{"compound": "anatase cell of 8 TiO₂ units with 1 La and 1 P occupying Ti positions", "system": "lowest-energy configuration found, zero stress, space group P1, axes of the ideal anatase cell with a ≤ b", "method": "DFT (LDA)", "remark": "the same calculation in r2SCAN+rVV10 missed its lab check; the anatase cell is probably only metastable; the anatase cell is partly reconstructed", "soft-mode frequency along a [cm-1]": 120, "soft-mode frequency along b [cm-1]": 196, "soft-mode frequency along c [cm-1]": 74, "soft-mode share of the ionic permittivity along a": 0.10, "soft-mode share of the ionic permittivity along b": 0.10, "soft-mode share of the ionic permittivity along c": 0.23}
{"compound": "amorphous Pd₈₀Si₂₀ with one added Ir atom", "system": "geometry-optimized from the largest cavities, site average", "method": "DFT-r2SCAN", "remark": "a learned potential made the glass", "Bader charge of Ir (at rest) [e]": -0.88, "Bader volume of Ir (at rest) [Å³]": 18.5, "magnetic moment of Ir (at rest) [μB]": 0.0, "distance from Ir to its nearest atom (at rest) [Å]": 2.33}
{"compound": "outward diffusion of H at the Ni/Si-terminated NiSi(010) surface", "system": "axes b < a < c, 1.7 H atoms/nm², from its most stable site 2.15 to 4.3 Å deep to that up to 2.15 Å deep, no tunneling", "method": "r2SCAN+rVV10 + harmonic transition-state theory on rescaled rev-vdW-DF2 geometries and vibrations", "remark": "not checked against measurements", "log10 of the rate constant in s⁻¹ (200 °C)": 11.0, "log10 of the rate constant in s⁻¹ (300 °C)": 11.4, "log10 of the rate constant in s⁻¹ (400 °C)": 11.7}
{"compound": "a shorted capacitor of polar (Pca21) Hf0.5Zr0.5O2 (001) between Ti-ended TiN(111) electrodes", "system": "8 cation planes thick, ordered alloy, at +2% biaxial strain, rock-salt TiN strained to fit the film, abrupt single-domain model, polarization counted from cubic fluorite", "method": "HSE06 band edges on the r2SCAN+rVV10 line-up", "remark": "this method missed its lab check; a band edge is near the Fermi level in r2SCAN+rVV10, so carriers may spill into the film", "electron barrier (interface that the polarization points away from) [eV]": 1.18, "electron barrier (interface that the polarization points toward) [eV]": 0.68, "hole barrier (interface that the polarization points away from) [eV]": 4.57, "hole barrier (interface that the polarization points toward) [eV]": 5.07}